Computed values

We ran DFT (r2SCAN) on SrAgScSe3 (space group C2/m) and found that its me* (DOS) is 0.63 m_e, its effective density of states in the conduction band at 300 K is 1.2e+19 per cm³, its energy difference between the first and second conduction bands is 0.43 eV, its effective mass (holes) is 0.50 m_e, its valence band DOS mass is 0.79 m_e and its effective DOS Nv (T = 300 K) is 1.7e+19 per cm³. When MgAl2Si6O16 (space group P1) is calculated with DFT (r2SCAN), the me* (DOS) is 0.55 m_e, the effective density of states in the conduction band at 300 K is 1e+19 per cm³, the energy difference between the first and second conduction bands is 2.05 eV, the effective mass (holes) is 22 m_e, the valence band DOS mass is 16 m_e and the effective DOS Nv (T = 300 K) is 1.7e+21 per cm³. When B2 caesium iodide is calculated with r2SCAN+rVV10, the me* (DOS) is 0.96 m_e, the effective density of states in the conduction band at 300 K is 2.4e+19 per cm³, the energy difference between the first and second conduction bands is 0.00 eV, the effective mass (holes) is 1.2 m_e, the valence band DOS mass is 3.7 m_e and the effective DOS Nv (T = 300 K) is 1.8e+20 per cm³. When K2SrI2Br2 (space group C2/m) is calculated with r2SCAN+rVV10, the me* (DOS) is 1.2 m_e, the effective density of states in the conduction band at 300 K is 3.1e+19 per cm³, the energy difference between the first and second conduction bands is 0.52 eV, the effective mass (holes) is 1.4 m_e, the valence band DOS mass is 2.3 m_e and the effective DOS Nv (T = 300 K) is 8.6e+19 per cm³.